Computed values

Task: estimate the PET-MAD-S 1.6 (machine-learned potential) result for InHF2 [P4/mmm].
Answer: heat of formation -1.76 eV per atom